{"formula": "gas-phase ion-pair formation e⁻ + Co(SiH3)(CO)4 → Co(SiH3)(CO)3⁻ (rearranged) + CO⁺ + e⁻", "xc": "B2GP-PLYP-D3(BJ)//ωB97X-D3(BJ)", "remark": "not checked against measurements; the double hybrid and the other functionals disagree; spin-contaminated", "thermochemical threshold energy at 0 K [eV]": 15.46}
{"formula": "gas-phase dissociative electron attachment e⁻ + VHEt3 → VEt3 + H⁻", "xc": "PBE0-D3(BJ)//ωB97X-D3(BJ)", "remark": "not checked against measurements", "thermochemical threshold energy at 0 K [eV]": 1.47}